Computed values

compound & case & functional & remark & result \\
\hline
bare Cu(111) slab & H2 adsorbed on a full inhibitor layer of ethanethiol (bound by EtSH → C2H5S* + ½ H2; 6.1 per nm²), 1.48 nm² supercell & transition-state theory on optB88-vdW//r2SCAN+rVV10 & r2SCAN+rVV10 missed its lab check on layers' densities and losses & 150 °C rate constant for desorption as the intact molecule, as log10(k/s⁻¹) 11.4; 250 °C rate constant for desorption as the intact molecule, as log10(k/s⁻¹) 11.3; 350 °C rate constant for desorption as the intact molecule, as log10(k/s⁻¹) 11.3; 450 °C rate constant for desorption as the intact molecule, as log10(k/s⁻¹) 11.2 \\
a-Si$_{3}$N$_{4}$ with 4.3 NH$_{2}$/nm² and 4.3 NH/nm² & (cyclopentadienyl)tris(dimethylamido)hafnium adsorbed on a full inhibitor layer of trichloro(propyl)silane (bound by Si(nPr)Cl3 + H* → SiC3H7Cl2* + HCl; 2.6 per nm²), less one molecule per cell,, 1.16 nm² supercell & transition-state theory on rev-vdW-DF2//r2SCAN+rVV10 & not checked against measurements; one patch of a glass that a learned potential made; the slab has a lower form; with estimated vibrations & 150 °C rate constant for desorption as the intact molecule, as log10(k/s⁻¹) 12.5 \\
bare Mo(110) & H2 adsorbed on a full inhibitor layer of methanethiol (bound by MeSH → CH3S* + ½ H2; 7.8 per nm²), 1.54 nm² cell & transition-state theory on optB88-vdW//r2SCAN+rVV10 & r2SCAN+rVV10 missed its lab check on layers' densities and losses & 150 °C rate constant for desorption as the intact molecule, as log10(k/s⁻¹) 11.8; 250 °C rate constant for desorption as the intact molecule, as log10(k/s⁻¹) 11.8; 350 °C rate constant for desorption as the intact molecule, as log10(k/s⁻¹) 11.7; 450 °C rate constant for desorption as the intact molecule, as log10(k/s⁻¹) 11.7 \\
bare W(110) & tetrakis(dimethylamido)hafnium adsorbed on a full inhibitor layer of 2,2,6,6-tetramethyl-3,5-heptanedione (enol) (bound by Hthd → C11H19O2* + ½ H2; 1.3 per nm²), 1.48 nm² cell & transition-state theory on rev-vdW-DF2//r2SCAN+rVV10 & not checked against measurements; with estimated vibrations & 150 °C rate constant for desorption as the intact molecule, as log10(k/s⁻¹) 11.9 \\
amorphous SiO$_{2}$ with 4.1 OH per 100 Å² of surface & MoO2Br2 adsorbed on a full inhibitor layer of (dimethylamino)trimethylsilane (bound by SiMe3(NMe2) + H* → SiC3H9* + C2H7N; 2.8 per nm²), less one molecule per cell,, 1.45 nm² supercell & transition-state theory on ωB97M-V//r2SCAN+rVV10 & not checked against measurements; one patch of a glass that a learned potential made; the slab has a lower form; with estimated vibrations & 250 °C rate constant for desorption as the intact molecule, as log10(k/s⁻¹) 12.8 \\
amorphous Al$_{2}$O$_{3}$ with 7.2 OH per 100 Å² of surface & MoO2Cl2 adsorbed on a full inhibitor layer of aniline (bound by aniline + OH* → C6H6N* + H2O; 4.5 per nm²), less one molecule per cell,, 1.11 nm² supercell & transition-state theory on r2SCAN+rVV10 & not checked against measurements; one patch of a glass that a learned potential made; the slab has a lower form; with estimated vibrations & 250 °C rate constant for desorption as the intact molecule, as log10(k/s⁻¹) 12.2 \\
H-terminated Ru(0001) with one H atom in every fcc hollow & H2 adsorbed, 1.01 nm² supercell & transition-state theory on rev-vdW-DF2//r2SCAN+rVV10 & not checked against measurements & 150 °C rate constant for desorption as the intact molecule, as log10(k/s⁻¹) 11.7; 250 °C rate constant for desorption as the intact molecule, as log10(k/s⁻¹) 11.7; 350 °C rate constant for desorption as the intact molecule, as log10(k/s⁻¹) 11.6; 450 °C rate constant for desorption as the intact molecule, as log10(k/s⁻¹) 11.5 \\
amorphous Ta$_{2}$O$_{5}$ with 4.7 OH per 100 Å² of surface & tricarbonyl(trimethylenemethane)ruthenium adsorbed on a full inhibitor layer of (dimethylamino)trimethylsilane (bound by SiMe3(NMe2) + H* → SiC3H9* + C2H7N; 3.9 per nm²), 1.27 nm² supercell & transition-state theory on HSE06-D3(BJ)//r2SCAN+rVV10 & not checked against measurements; one patch of a glass that a learned potential made; the slab has a lower form; with estimated vibrations & 150 °C rate constant for desorption as the intact molecule, as log10(k/s⁻¹) 12.1 \\